{"compound": "Sb in place of one Rh atom 3.3 Å below the Si-terminated MnP-type RhSi(011) surface", "system": "axes b < a < c", "method": "rev-vdW-DF2", "remark": "this method missed its lab check on pure metals; a whole plane shifted sideways, so it may depend on the slab's size; metastable, as a structure with a displaced host atom lies lower", "substitution energy of Sb for Rh (Sb referenced to gas-phase SbH3 minus 3/2 H2, Rh to solid Rh) [eV]": 1.93}